Q: What does HSE03 give for Al2W2O7 [C2/m, No. 12]?
A: The volume is 10.9 Å³/atom.

Task: estimate the SevenNet-l3i5+D3(BJ) (machine-learned potential) result for AgCdInSe3 [Cm, No. 8] (Cm order with 57% unlike pairs).
Answer: transverse speed of sound in a polycrystal 1.405 km/s and elastic Debye temperature 155.5 K

Q: What does WC give for Pd4Mg3Al [Im-3m, No. 229]?
A: The density of states within about 0.4 eV of the Fermi level is 0.370 states/eV per atom.

Q: What does vdW-DF give for FeRh2Al4 [I4/mmm, No. 139] (remark: doubtful: it includes the strain energy of another functional's geometry)?
A: The energy of formation is -0.63 eV/atom.

Q: What does r²SCAN+D3(BJ) give for a nanosheet of ordered Sn0.5Ge0.5Bi2Se4 (+4% biaxial strain in its plane) (remark: doubtful)?
A: The work function is 5.93 eV.

Task: estimate the TASK result for COSe [R3m, No. 160] (at 4 GPa).
Answer: mean electron mass 1.34 m_e

Task: estimate the r²SCAN result for Co3Al [P4/mmm, No. 123].
Answer: density of states within about 0.2 eV of the Fermi level 0.469 states/eV per atom, spin polarisation near the Fermi level -33.91 % and largest spin moment on one atom 2.115 μB

Task: estimate the HSE12s result for LaAs [Pm-3m, No. 221].
Answer: density of states within about 0.2 eV of the Fermi level 0.259 states/eV per atom and mean Fermi velocity 5.090 10⁵ m/s

Q: What does BLYP give for CaYB2O6 [R-3] (remark: doubtful: the average over energy may be far from the value at the Fermi level itself, and can even change the other way)?
A: The density of states within about 0.2 eV of the Fermi level is 0.746 states/eV per atom.

Task: estimate the TM result for Zn3PbTe4 [Pm-3m].
Answer: volume 25.5 Å³/atom

Q: What does EAM (force field) give for Fe4Co3Pt2 [Imm2]?
A: The shear modulus (Hill average) is 43.28 GPa, the Young's modulus (Hill average) is 119.9 GPa, the Poisson's ratio (Hill average) is 0.385, the longitudinal speed of sound in a polycrystal is 4.316 km/s, the transverse speed of sound in a polycrystal is 1.867 km/s and the elastic Debye temperature is 276.3 K.

Task: estimate the GGA-PBEsol result for ordered HgS0.5Te0.5 [R3m, No. 160].
Answer: calculated band gap 0.00 eV

Q: What does SevenNet-l3i5 (machine-learned potential) give for NaBa2Sr2B3N6 [Fmmm]?
A: The energy of formation is -1.07 eV/atom.

Task: estimate the r²SCAN+rVV10 result for VIr7 [P-6m2, No. 187].
Answer: volume 13.9 Å³/atom

Task: estimate the GGA-PBEsol result for scheelite GdNbO4 (-1.2% biaxial strain in the (001) plane).
Answer: net moment 1.17 μB/atom

Task: estimate the HISS+SOC result for C8H5IN2O6 [P-1].
Answer: calculated band gap 3.53 eV

Task: estimate the GFN1-xTB (tight binding) result for ordered In0.5Al0.5P0.5As0.5 [P3m1, No. 156] (+1.5% uniaxial strain along [1-100]).
Answer: volume 23.7 Å³/atom

Task: estimate the HSE result for HfVS2Se2 [P-3m1] (remark: doubtful: it includes the strain energy of another functional's geometry).
Answer: energy of formation -1.28 eV/atom

Q: What does MACE-MPA-0 (machine-learned potential) give for CdSiN2 [R-3m, No. 166] (remark: doubtful: the cell is unstable against strain in DFT)?
A: The elastic constant C11 is 98.25 GPa, the elastic constant C12 is 51.56 GPa, the elastic constant C13 is 63.78 GPa, the elastic constant C33 is 238.6 GPa and the elastic constant C44 is -1.14 GPa.

Task: estimate the PET-MAD-S 1.6 (machine-learned potential) result for Cd3W2N6 [I4/mmm, No. 139].
Answer: lowest optical phonon at the zone centre (negative if imaginary) -182.6 cm⁻¹

Task: estimate the PET-OMAD-S (machine-learned potential) result for NaScAs2O7 [C2, No. 5].
Answer: volume 13.3 Å³/atom

Task: estimate the rSCAN result for TiMnO3-II.
Answer: net moment 0.00 μB/atom

Task: estimate the GGA-PBEsol result for BaRhAsO6 [P-31c].
Answer: volume 14.2 Å³/atom

Q: What does r²SCAN give for ordered Hf2.5Zr0.5Rh2 [P4/mmm, No. 123]?
A: The energy of formation is -0.74 eV/atom.